| formula | space group | system | method | remark | result |
|---|---|---|---|---|---|
| ordered Mg<sub>2</sub>Sc<sub>3</sub>Hf<sub>0.5</sub>Zr<sub>0.5</sub> | I4/mmm | -2% biaxial strain in the (001) plane | HSE06 hybrid DFT | doubtful | strain energy per atom 3.531 meV per atom |
| Zr2TiCo3Cu6 | Fmmm | +1.6% biaxial strain in the (001) plane | EAM (force field) | doubtful: it relaxed to a cell whose proportions differ from the given one's by over 8% | strain energy per atom 4.671 meV per atom; mean in-plane normal stress in the tension-positive convention 3.473 GPa |
| Hf2PtSe3Te3 | Cm | +1.6% uniaxial strain along [100] | rev-vdW-DF2 | - | strain energy per atom 0.494 meV per atom; axial stress under uniaxial loading (tensile positive) 0.382 GPa |
| ordered In<sub>0.75</sub>Ga<sub>0.25</sub>P<sub>0.25</sub>As<sub>0.75</sub> | Cm | -1% biaxial strain in the (001) plane | BEEF-vdW | - | strain energy per atom 1.626 meV per atom; mean in-plane normal stress in the tension-positive convention -0.927 GPa |
| Ti3TaC3 | Cmcm | +1.6% biaxial strain in the (010) plane, other dimensions held | r2SCAN meta-GGA | doubtful | strain energy per atom 10.32 meV per atom |
| Nb<sub>2</sub>MnIn | P4/mmm | -1.5% biaxial strain in the (001) plane, other dimensions held | MACE-MPA-0 (machine-learned potential) | - | strain energy per atom 8.208 meV per atom; mean in-plane normal stress in the tension-positive convention -5.215 GPa |
| pyrite-type lead dioxide | Pa-3 | +3% uniaxial strain along [111], other dimensions held | GAM | - | strain energy per atom 6.515 meV per atom; axial stress under uniaxial loading (tensile positive) 5.320 GPa |
| ZnBi<sub>2</sub> | P-3m1 | +5.4% shear strain between [1-100] and [0001] | DFT (PBEsol) | doubtful | strain energy per atom 5.207 meV per atom |